Relaxed structures from a DFT study of interstitial O near the interface of Al2O3 on GaN(0001)

They can include metastable forms and reference structures, such as a clean host or a free molecule. Learned potentials proposed many of the starting structures, and made any amorphous part.

A periodic cell (Al104Ga150H8N150O159, charge -2), relaxed in HSE06:
571
Lattice="11.037 11.47 0 -11.92 11.47 0 -0.3313 -0.3754 23.6772" pbc="T T T"
N -3.63 5.47 0.047
N 0.331 21.475 0.001
N 2.525 3.995 0.068
N -0.526 4.758 0.118
N 0.779 10.062 0.059
N 8.287 13.908 0.117
N 2.061 15.443 0.08
N -4.052 16.944 0.059
N 0.336 1.656 0.178
N 4.768 6.253 0.154
N -4.53 8.521 0.158
N 6.909 8.593 0.203
N -7.598 9.326 0.172
N 3.877 9.36 0.2
N -0.136 13.104 0.228
N -3.247 13.826 0.181
N -1.008 16.122 0.195
N 4.289 17.718 0.169
N 1.683 7.041 0.26
N -1.441 7.795 0.308
N -2.344 10.838 0.315
N 9.152 10.871 0.252
N -5.414 11.59 0.256
N 6.073 11.642 0.256
N 1.212 18.461 0.292
N -1.905 19.268 0.28
Ga -8.974 10.592 0.688
Ga -6.776 12.932 0.658
Ga 4.696 12.947 0.676
Ga -9.761 13.643 0.672
Ga 1.686 13.642 0.709
Ga -4.574 15.194 0.678
Ga 6.896 15.182 0.671
Ga -7.607 15.932 0.74
Ga 3.842 15.923 0.745
Ga -0.945 22.752 0.745
Ga -1.002 2.973 0.755
Ga 1.224 5.217 0.793
Ga -1.91 5.964 0.801
Ga -4.943 6.721 0.77
Ga 3.491 7.55 0.804
Ga 0.337 8.326 0.842
Ga 8.679 9.056 0.844
Ga -5.844 9.784 0.828
Ga 2.523 10.614 0.756
Ga -0.536 11.291 0.827
Ga 7.856 12.17 0.838
Ga -1.511 14.381 0.832
Ga 0.739 16.653 0.806
Ga -2.342 17.446 0.779
Ga -5.343 18.22 0.751
Ga 2.994 19.01 0.803
Ga -0.139 19.769 0.816
Ga -2.812 9.037 0.9
Ga 5.632 9.838 0.863
Ga -3.667 12.122 0.907
N 2.104 2.187 2.659
N -0.984 2.951 2.712
N 4.297 4.479 2.714
N 1.219 5.244 2.741
N -4.964 6.762 2.736
N -8.955 10.6 2.683
N 2.522 10.607 2.724
N -6.747 12.892 2.668
N 4.724 12.901 2.673
N 1.648 13.648 2.686
N -4.536 15.177 2.696
N 6.939 15.179 2.677
N 3.844 15.941 2.715
N -5.395 18.244 2.732
N -0.973 22.822 2.712
N -1.877 5.988 2.756
N 3.431 7.546 2.752
N 0.343 8.306 2.779
N -2.771 9.057 2.825
N 8.712 9.076 2.793
N -5.852 9.823 2.77
N 5.623 9.851 2.795
N -0.545 11.342 2.768
N -3.656 12.116 2.827
N 7.837 12.144 2.772
N -1.449 14.392 2.775
N 0.762 16.695 2.759
N -2.315 17.459 2.76
N 2.974 19.008 2.753
N -0.107 19.773 2.773
Ga 0.348 1.669 3.333
Ga 2.543 3.956 3.349
Ga -8.504 12.381 3.32
Ga 2.975 12.391 3.35
Ga -6.294 14.667 3.327
Ga 5.182 14.673 3.331
Ga -0.543 4.725 3.378
Ga -3.652 5.477 3.358
Ga 4.763 6.259 3.35
Ga 1.67 7.021 3.389
Ga -1.431 7.774 3.395
Ga -4.543 8.542 3.411
Ga 6.951 8.557 3.39
Ga -7.638 9.333 3.358
Ga 3.851 9.339 3.379
Ga 0.782 10.087 3.415
Ga -2.317 10.848 3.425
Ga 9.176 10.861 3.374
Ga -5.445 11.625 3.38
Ga 6.056 11.649 3.369
Ga -0.105 13.136 3.384
Ga -3.227 13.921 3.397
Ga 8.277 13.935 3.356
Ga 2.087 15.424 3.366
Ga -1.003 16.189 3.392
Ga -4.087 16.952 3.354
Ga 4.3 17.725 3.353
Ga 1.206 18.486 3.382
Ga -1.88 19.251 3.376
Ga 0.34 21.556 3.377
N 0.34 1.676 5.302
N 2.533 3.968 5.316
N -0.543 4.733 5.336
N -3.64 5.501 5.314
N 4.751 6.277 5.312
N 1.657 7.025 5.342
N -1.425 7.788 5.348
N 6.957 8.575 5.343
N -7.627 9.337 5.32
N 3.853 9.341 5.332
N 9.177 10.867 5.333
N -5.421 11.63 5.332
N 6.068 11.644 5.321
N -8.507 12.388 5.293
N 2.971 12.391 5.312
N -0.105 13.14 5.342
N 8.29 13.928 5.318
N -6.289 14.677 5.298
N 5.19 14.682 5.297
N 2.087 15.433 5.329
N -4.083 16.968 5.319
N 4.305 17.743 5.313
N 1.21 18.49 5.341
N -1.871 19.259 5.339
N 0.333 21.558 5.333
N -4.526 8.569 5.356
N 0.773 10.087 5.359
N -2.307 10.858 5.372
N -3.199 13.916 5.356
N -0.992 16.195 5.354
Ga 4.308 4.486 5.921
Ga 6.524 6.783 5.945
Ga 5.627 9.856 5.949
Ga 7.844 12.138 5.949
Ga -6.75 12.903 5.947
Ga 4.734 12.906 5.948
Ga 6.956 15.192 5.947
Ga 3.86 15.955 5.927
Ga 2.974 19.019 5.946
Ga 2.095 2.183 5.96
Ga -0.976 2.945 5.964
Ga 1.218 5.243 5.98
Ga -1.877 6.003 5.964
Ga -4.962 6.777 5.952
Ga 3.426 7.55 5.951
Ga 0.337 8.3 5.99
Ga -2.746 9.068 5.984
Ga 8.737 9.078 5.962
Ga -5.863 9.85 5.963
Ga -8.948 10.612 5.963
Ga 2.534 10.614 5.98
Ga -0.541 11.365 6.009
Ga 10.942 11.368 5.974
Ga -3.651 12.129 5.978
Ga 1.651 13.655 5.986
Ga -1.427 14.413 5.991
Ga -4.529 15.194 5.96
Ga 0.768 16.712 5.988
Ga -2.321 17.477 5.965
Ga -0.11 19.774 5.973
N 2.091 2.191 7.927
N -0.966 2.945 7.927
N -4.072 3.731 7.899
N 4.31 4.504 7.87
N -1.878 6.009 7.916
N -4.947 6.804 7.898
N 6.536 6.807 7.894
N -8.061 7.562 7.899
N 3.421 7.565 7.902
N 0.34 8.301 7.945
N -2.724 9.078 7.934
N -5.858 9.874 7.913
N 5.625 9.874 7.899
N -8.954 10.619 7.916
N 2.523 10.621 7.928
N -12 11.365 7.934
N -3.642 12.126 7.935
N 7.848 12.134 7.904
N -6.754 12.914 7.898
N 4.724 12.914 7.896
N 1.644 13.661 7.948
N -4.516 15.201 7.916
N 3.861 15.972 7.874
N -2.321 17.48 7.921
N -0.102 19.772 7.933
N -3.162 20.553 7.917
N 1.211 5.251 7.954
N -0.526 11.363 7.964
N -1.411 14.409 7.955
N 0.765 16.719 7.963
Ga -2.745 2.446 8.531
Ga 2.567 3.972 8.531
Ga -6.719 6.291 8.49
Ga 4.766 6.294 8.488
Ga -4.514 8.609 8.521
Ga 6.972 8.611 8.509
Ga -7.626 9.353 8.536
Ga 3.859 9.358 8.534
Ga 6.067 11.666 8.541
Ga -6.295 14.694 8.512
Ga 5.185 14.697 8.501
Ga 2.119 15.442 8.549
Ga 0.34 1.661 8.608
Ga -0.579 4.738 8.574
Ga -3.643 5.52 8.557
Ga 1.673 7.046 8.574
Ga -1.421 7.776 8.585
Ga -10.697 10.073 8.602
Ga 0.783 10.072 8.619
Ga -2.295 10.868 8.589
Ga 9.189 10.872 8.564
Ga -5.426 11.666 8.571
Ga -8.504 12.39 8.575
Ga 2.973 12.394 8.587
Ga -0.103 13.129 8.643
Ga -3.192 13.912 8.552
Ga -1.024 16.209 8.586
Ga -4.084 16.992 8.562
Ga 1.225 18.516 8.571
Ga -1.861 19.25 8.578
N -6.699 6.317 10.413
N 4.784 6.324 10.412
N 6.986 8.672 10.441
N -6.295 14.722 10.445
N 5.186 14.725 10.426
N -2.735 2.458 10.469
N 2.603 3.978 10.491
N -3.667 5.534 10.52
N -1.414 7.749 10.536
N -4.501 8.674 10.453
N -7.632 9.372 10.475
N 3.851 9.38 10.472
N -2.268 10.884 10.535
N 9.216 10.887 10.51
N -5.456 11.73 10.525
N 6.049 11.722 10.485
N -8.524 12.391 10.532
N 2.951 12.396 10.541
N -3.183 13.921 10.491
N 2.152 15.447 10.51
N -4.111 17.005 10.528
N -1.854 19.221 10.534
N 0.337 1.636 10.6
N -0.602 4.744 10.55
N 1.701 7.026 10.558
N -10.681 10.015 10.568
N 0.798 10.013 10.582
N -0.103 13.102 10.641
N -1.049 16.213 10.562
N 1.252 18.497 10.555
Ga -4.088 3.717 11.043
Ga 1.225 5.213 10.999
Ga 0.776 16.69 11.019
Ga -1.001 2.931 11.141
Ga 4.377 4.563 11.074
Ga -4.97 6.874 11.075
Ga 6.512 6.88 11.078
Ga -7.993 7.586 11.081
Ga 3.494 7.594 11.081
Ga -2.712 9.105 11.094
Ga 8.773 9.113 11.083
Ga -5.863 9.928 11.08
Ga 5.629 9.931 11.054
Ga -4.53 15.189 11.054
Ga 3.931 16.024 11.071
Ga 2.113 2.21 11.162
Ga -8.944 10.606 11.203
Ga 2.534 10.611 11.211
Ga -3.651 12.139 11.185
Ga 7.84 12.144 11.16
Ga -6.802 13.006 11.198
Ga 4.708 12.987 11.152
Ga 1.676 13.685 11.212
Ga -1.45 14.4 11.163
Ga -1.946 6.021 11.276
Ga 0.336 8.229 11.251
Ga -11.99 11.275 11.279
Ga -0.514 11.263 11.308
Ga -2.388 17.494 11.281
Ga -0.106 19.704 11.251
H -3.628 12.077 12.722
H 7.882 12.103 12.7
O 1.122 5.016 12.83
O -4.884 7.403 12.833
O 6.603 7.428 12.834
O -7.586 7.519 12.878
O 3.912 7.548 12.877
O -2.394 8.96 12.917
O -6.178 10.017 12.89
O 5.329 10.047 12.864
O 4.375 13.381 12.93
O -4.6 14.849 12.88
O 6.883 14.836 12.861
O 4.322 16.241 12.918
O -7.116 16.291 12.911
O 0.65 16.531 12.851
O -2.826 20.458 12.91
O 1.861 2.426 12.995
O -7.217 13.513 12.979
O 1.398 13.958 13.045
O -1.051 3.008 13.081
O -2.428 6.143 13.136
O 0.234 7.834 13.146
O -0.24 10.7 13.101
O -8.919 10.835 13.076
O 2.549 10.833 13.091
O -1.527 14.509 13.095
O -2.878 17.625 13.141
O -0.685 22.223 13.079
O -0.208 19.337 13.156
Al -3.328 7.678 13.671
Al 5.161 14.764 13.74
Al -3.756 19.175 13.668
Al 0.578 3.556 13.776
Al -6.184 8.408 13.813
Al 5.317 8.444 13.807
Al -6.281 14.835 13.777
Al 0.065 15.097 13.811
Al -2.736 2.927 13.879
Al 4.08 6.115 13.904
Al 0.871 6.374 13.926
Al 4.16 10.963 13.937
Al -3.196 14.422 13.928
Al 3.599 17.555 13.907
Al -7.339 10.92 13.999
Al 0.402 17.876 13.971
Al -0.906 9.194 14.078
Al -1.333 20.709 14.065
Al 1.133 11.096 14.328
Al -10.334 11.157 14.284
Al -8.924 13.855 14.4
Al 2.387 13.863 14.533
O 2.474 6.209 14.727
O -3.219 12.828 14.742
O 8.241 12.831 14.747
O -0.24 5.263 14.845
O -4.506 8.648 14.842
O 6.99 8.669 14.844
O 2.01 17.688 14.758
Al -2.1 5.761 14.923
O -0.719 16.723 14.855
Al -2.568 17.251 14.934
O -6.373 6.873 15.034
O -7.212 9.44 15.004
O 4.281 9.481 14.966
O -6.314 11.982 14.983
O 5.121 11.977 15.01
O 3.684 15.038 14.994
O -7.723 15.101 15.011
O 5.103 6.917 15.063
O -1.85 7.649 15.099
O -2.269 19.138 15.089
O 0.483 0.792 15.212
O -2.507 4.059 15.156
O 0.698 9.562 15.224
O -2.026 10.264 15.202
O 9.463 10.312 15.196
O -8.765 12.196 15.152
O 0.01 12.226 15.211
O 2.644 12.204 15.193
O -5.191 14.491 15.233
O 6.228 14.473 15.209
O -2.916 15.537 15.216
O 0.276 21.108 15.184
O 1.482 3.123 15.288
Al -1.749 11.985 15.385
Al 9.757 12.035 15.374
O 0.917 14.605 15.358
Al -4.836 12.677 15.591
Al 6.61 12.672 15.584
O -3.932 5.98 15.675
O -4.379 17.451 15.661
Al -3.505 9.663 15.925
Al 7.996 9.685 15.929
Al -4.977 7.349 16.112
Al 6.534 7.372 16.13
Al -4.015 4.257 16.268
Al -4.416 15.743 16.354
Al 2.513 6.546 16.462
O 7.273 11.128 16.547
Al 4.087 12.342 16.498
Al -7.34 12.352 16.498
Al 1.988 18.007 16.511
Al 0.717 2.071 16.628
Al -0.078 5.207 16.643
O -4.162 11.133 16.553
Al -7.395 9.196 16.705
Al 4.113 9.219 16.655
Al 0.194 13.469 16.651
Al 3.898 15.444 16.72
Al -0.607 16.602 16.686
O -1.096 1.619 16.774
O 0.792 6.723 16.781
O 2.672 8.25 16.819
O -8.888 8.261 16.838
O -1.577 12.961 16.836
Al -7.534 15.461 16.751
O 0.303 18.049 16.827
O -1.698 5.859 16.938
Al 0.953 8.91 16.856
Al 0.529 20.64 16.863
Al -1.909 7.626 17.046
O -2.185 17.377 16.991
Al -2.273 19.149 17.027
O -3.534 8.31 17.078
O 7.99 8.318 17.066
O -5.697 12.948 17.199
O 5.73 12.945 17.191
O -6.146 8.043 17.331
O 5.355 8.105 17.348
O -8.06 13.856 17.276
O 3.38 13.851 17.285
O 3.242 5.253 17.398
O -0.754 8.907 17.429
O -7.387 10.811 17.446
O -5.963 16.021 17.416
O 5.479 15.994 17.36
O 2.786 16.702 17.392
O -1.172 20.471 17.383
O 0.195 3.701 17.468
O 3.99 10.796 17.468
O -0.429 15.065 17.514
O -2.957 3.873 17.74
O -3.341 15.364 17.817
Al -1.948 2.491 18.006
Al -2.321 13.981 18.044
Al -4.716 11.861 18.079
Al 6.71 11.858 18.066
O 1.106 12.878 18.108
O -10.386 12.972 18.174
O -9.836 10.016 18.327
O 1.504 9.809 18.441
Al -2.409 5.367 18.706
O 8.052 12.706 18.721
O -3.38 12.693 18.772
Al -2.762 16.956 18.789
O -1.819 7.178 18.993
Al -8.583 13.813 18.973
Al 2.817 13.798 18.961
Al -6.384 7.69 19.052
Al 5.062 7.725 19.059
Al -1.17 9.385 19.09
O -2.169 18.815 19.054
Al -1.687 20.853 19.101
O -5.496 10.813 19.248
Al 1.11 11.438 19.169
Al -10.406 11.491 19.216
Al 5.442 16.104 19.192
O -1.108 22.58 19.189
Al 0.367 3.486 19.336
O -7.656 8.895 19.327
O 8.628 10.212 19.325
O 5.882 10.879 19.262
O -0.621 11.085 19.297
Al -5.977 16.152 19.288
O -0.923 2.272 19.444
O 2.193 3.719 19.38
O -0.753 4.967 19.428
Al 2.95 5.358 19.395
O -6.815 6.022 19.408
O 4.661 6.053 19.43
O 1.651 6.656 19.434
O 3.717 8.842 19.417
O -2.764 10.122 19.374
Al -7.31 10.723 19.363
Al 4.086 10.674 19.372
Al -0.127 15.047 19.41
O 1.691 15.186 19.367
O -1.028 16.624 19.394
Al 2.49 16.842 19.371
O 1.34 18.229 19.385
Al -9.451 8.588 19.529
O -1.312 13.725 19.509
Al 1.918 8.459 19.647
O -8.426 12.122 19.58
O 2.925 12.07 19.603
O -3.946 5.174 19.711
Al -2.034 12.035 19.724
Al 9.417 12.028 19.665
O 4.351 14.744 19.672
O -7.069 14.756 19.671
O -4.319 16.756 19.707
Al -0.227 6.673 19.824
O -0.209 20.181 19.828
O -4.958 8.09 19.929
O 6.435 8.211 19.945
Al -4.33 9.679 19.873
Al 7.083 9.775 19.9
Al -0.502 18.323 19.901
O 0.075 8.505 20.072
O -10.317 11.228 21.047
O 1.124 11.163 21.14
O 0.554 3.638 21.289
O 3.08 5.161 21.311
O -9.354 8.697 21.346
O -7.454 10.635 21.318
O 3.944 10.621 21.337
O 0.04 15.1 21.338
O 2.588 16.612 21.301
O -2.615 12.02 21.438
O 8.877 12.139 21.394
O -5.38 13.238 21.433
O 6.28 13.599 21.355
O 2.005 8.634 21.471
O 2.93 13.755 21.55
Al -6.682 14.372 21.546
Al 4.77 14.421 21.55
O -6.033 16.208 21.479
O 5.344 16.248 21.54
O -2.515 3.85 21.589
O -0.705 6.302 21.559
O -4.226 9.716 21.646
Al -8.769 11.914 21.622
O -8.512 13.765 21.551
O -3.104 14.916 21.561
Al -4.1 16.697 21.632
O -2.302 17.124 21.607
O -1.984 20.746 21.592
Al -3.89 5.104 21.651
O -3.464 6.891 21.736
O -6.644 7.64 21.727
O 7.154 9.889 21.661
Al 2.691 11.924 21.685
O -0.508 18.748 21.678
Al -0.062 20.624 21.704
Al 2.256 3.653 21.84
O 4.79 7.659 21.758
O -1.442 9.225 21.787
Al 0.461 9.579 21.786
O -4.072 18.566 21.796
Al -0.863 4.496 21.906
Al -4.851 8.042 21.886
Al 6.55 8.192 21.933
Al 7.893 13.604 21.908
Al 1.753 15.125 21.86
Al 4.559 5.876 21.959
Al -7.801 9.024 21.992
Al 3.624 9 22.02
Al -3.761 13.374 21.965
Al -1.535 15.64 22.006
Al 4.016 17.372 21.984
Al 8.762 10.48 22.099
Al -2.28 18.847 22.069
Al -1.859 7.494 22.161
Al -2.712 10.416 22.171
H -0.004 1.252 22.836
H 1.348 6.693 22.919
H -5.704 11.215 22.912
H 5.787 11.209 22.916
H -0.508 12.711 22.887
H 0.763 18.141 22.951
N -8.837 11.958 23.636
N 2.625 11.968 23.663
N -6.668 14.326 23.673
N 4.796 14.324 23.657
